1. CuGaTeS in I212121, orthorhombic: r²SCAN high-frequency dielectric constant 9.77, ionic part of the relative permittivity 2.53, refraction index 3.13, optical anisotropy Δn 0.036, reflectance R (hν < Eg) 0.266, electronic polarisability 16.2 Å³ per formula unit
2. BaYAuSe2S in Cmcm, orthorhombic: HSE06 high-frequency dielectric constant 6.79, refraction index 2.61, optical anisotropy Δn 0.138, reflectance R (hν < Eg) 0.198, electronic polarisability 23.9 Å³ per formula unit
3. CaGeO3 in I41/a: r²SCAN high-frequency dielectric constant 3.42, ionic part of the relative permittivity 6.82, refraction index 1.85, optical anisotropy Δn 0.001, reflectance R (hν < Eg) 0.089, electronic polarisability 6.46 Å³ per formula unit
4. BaCu2ZrS4 in I222, orthorhombic: r²SCAN high-frequency dielectric constant 6.23, ionic part of the relative permittivity 7.20, refraction index 2.50, optical anisotropy Δn 0.165, reflectance R (hν < Eg) 0.183, electronic polarisability 29.3 Å³ per formula unit